Calculated properties

formula; symmetry; system; functional; result
La4Ni3Sb8; P-4m2; neutral Va_La center (13-fold site), 30-atom cell, from the pure elements; SevenNet-l3i5 (machine-learned potential); ΔE_f 4.06 eV
FeSi-type AlPd; -; Mg_Al center, 1 in 16; TM; density of electronic states g(E) within roughly 0.4 eV on either side of the Fermi level 0.305 states/eV per atom